Simulation summary

compound & space group & system & theory & remark & result \\
\hline
Te₄O₉ & R-3, #148 & Bi substituting for Te (6-fold site), 1 out of 8 & rev-vdW-DF2 & doubtful & M_tot per cell 0.333 μB; maximum local spin moment 0.022 μB \\
Nb₂CuZn₃ & P6₃/mmc, #194 & (10-10) surface, t_film = 4.3 Å & DFT (PBEsol) & - & workfunction 4.23 eV \\
B2 SmRh & - & (110) surface, t_film = 4.8 Å & DFT (PBEsol) & - & total magnetic moment per atom 2.77 μB/atom \\
Cs₂AuBr₇ & I4/mmm, #139 & (100) surface, t_film = 11.9 Å & DFT (PBEsol) & - & surface energy 0.10 J/m2 \\
BaCrS2 & P4/nmm & - & DFT-LDA & - & calculated HOMO-LUMO energy gap ΔEHL 0.000 eV \\
WOF₃ & Cmcm, #63 & 2D slab, 2L & MS-PBEl & - & average DOS within approximately ±0.2 eV of the Fermi level 0.779 states/eV per atom \\
Rh3GeBi2 & Cmc21 & (100) surface, 11.6 Å film & r²SCAN+SOC & - & workfunction 4.31 eV \\
CoPt₂Al₄ & R-3m, #166 & neutral antisite Al on the Pt sublattice, vs. pure elements, 28 atoms/cell & HSE06 hybrid DFT & doubtful: it includes the strain energy of another functional's geometry & energy of formation 4.08 eV \\
BaCo₂Si₂ & I4/mmm, #139 & - & r2SCAN meta-GGA & - & average DOS within approximately ±0.2 eV of the Fermi level 0.322 states/eV per atom \\
CuSn2GaO4 & C2/m & - & mBEEF & - & conduction-band effective mass 0.71 m₀ \\
ordered W₀.₅Mo₂.₅Al & P-4m2, #115 & - & r2SCAN meta-GGA & - & average DOS within approximately ±0.4 eV of the Fermi level 0.418 states/eV per atom \\
MnFeGa₂ & P4/mmm, #123 & - & SOGGA & - & average DOS within approximately ±0.4 eV of the Fermi level 0.702 states/eV per atom; DOS spin polarization near EF -44.50 %; maximum local spin moment 2.672 μB \\